crystal & case & method & remark & result \\
\hline
low-density amorphous SiO$_2$ & reaction Si-O + NH3 → Si-NH2 + H-O of one molecule with one Si-O bond, in the pre-reactive complex for attack at Si in 4-fold O coordination, at a typical 1.63 Å bond to a leaving O that links 2 Si at an angle of 136° & r2SCAN+rVV10 & the glass is a bond-switching model & Bader atomic charge Q of the attacked silicon centre 3.26 e; net Bader charge on the departing O -1.63 e; net atomic charge of the molecule's N from Bader analysis -1.28 e; Bader charge of the transferred hydrogen 0.46 e \\
7 at.% F-doped silica glass (SiOF) modeled as Si$_{36}$F$_8$O$_{68}$ & reaction Si-O + HBr → Si-Br + H-O of one molecule with one Si-O bond, product of attack on a representative 1.62 Å Si–O bond, attacked Si initially coordinated by 4 O, leaving O by 2 Si at 150° to that bond & r2SCAN+rVV10 & the glass is a bond-switching model & Bader atomic charge Q of the attacked silicon centre 3.15 e; net Bader charge on the departing O -1.47 e; net atomic charge of the molecule's Br from Bader analysis -0.68 e; Bader charge of the transferred hydrogen 0.66 e \\
La$_2$Si$_2$O$_7$ in the amorphous state & reaction Si-O + HF → Si-F + H-O of one molecule with one Si-O bond, single Si–O bond (1.63 Å) selected for a low-lying transition state, with the Si under attack coordinated by 4 O and the leaving O coordinated by 1 Si + 2 La, angles to the bond 94° and 133°, product state & r2SCAN+rVV10 & a learned potential made the glass; other bonds change too; the molecule splits at another bond first; the attacked bond doesn't fully break & Bader atomic charge Q of the attacked silicon centre 3.25 e; net Bader charge on the departing O -1.47 e; net atomic charge of the molecule's F from Bader analysis -0.86 e; Bader charge of the transferred hydrogen 0.65 e \\
hydrogenated amorphous silicon (a-Si:H) containing 10% hydrogen (H$_{12}$Si$_{108}$ supercell) & reaction Si-H + CH3OH → Si-OCH3 + H2 of one molecule with one Si-H bond, at one 1.5 Å bond picked for a low transition state, with the attacked Si bonded to H at 1.50, Si at 2.32, Si at 2.36 and Si at 2.37 Å, and the leaving H to 1 Si, at the transition state & r2SCAN+rVV10 & a learned potential made the glass & Bader atomic charge Q of the attacked silicon centre 0.87 e; net Bader charge on the departing H -0.48 e; net atomic charge of the molecule's O from Bader analysis -1.29 e; Bader charge of the transferred hydrogen 0.45 e \\
amorphous silicon nitride with excess silicon and 13 at.% incorporated H (SiN:H, simulated as Si$_{52}$N$_{56}$H$_{16}$) & reaction Si-N + HCl → Si-Cl + H-N of one molecule with one Si-N bond, at one 1.76 Å bond picked for a low product, with the attacked Si bonded to 1 H, 2 N and 1 Si, and the leaving N to 3 Si at angles of 119° and 125° to the bond, with the molecule beside it, before it reacts & r2SCAN+rVV10 & the glass is a bond-switching model & Bader atomic charge Q of the attacked silicon centre 2.27 e; net Bader charge on the departing N -2.29 e; net atomic charge of the molecule's Cl from Bader analysis -0.39 e; Bader charge of the transferred hydrogen 0.34 e \\